Simulation summary

Crystal; Symmetry; Functional; Remark; Result
ZrTiWTe6; P-31c, trigonal; HSE06; doubtful: it includes the strain energy of another functional's geometry; ΔHf -0.5 eV/atom
Zr3CrSe8; P-3m1; LDA; -; "density of states within about 0.4 eV of the Fermi energy 0.366 states/eV per atom; DOS spin polarization near EF 49.41 %; maximum site-projected spin moment 2.820 μB"